Simulation summary

* adsorbate-free InAs(110), reaction Be (adatom) + In (top layer) → Be (top layer) + In (adatom) (incorporation of an adatom), 1.57 nm² cell: HSE06-D3(BJ)//r²SCAN+rVV10 (remark: not checked against measurements) incorporation energy (negative if favourable) -1.82 eV